DFT results

sulvanite-type Cu3VSe4 / HSE06 / theoretical minimum vertical gap between the valence and conduction bands 2.01 eV / theoretical band gap including spin-orbit coupling 1.69 eV
cubic perovskite SrCrO3 (space group Pm-3m) / r2SCAN+U / total magnetic moment per atom 0.00 μB per atom
tetragonal ordered In0.25Ga0.25Al0.5Sb (space group I-4) / r2SCAN / average volume per atom 30.6 Å3/atom
K9Hg5TlTe5 (space group P1) / HSE06 / theoretical minimum vertical gap between the valence and conduction bands 1.98 eV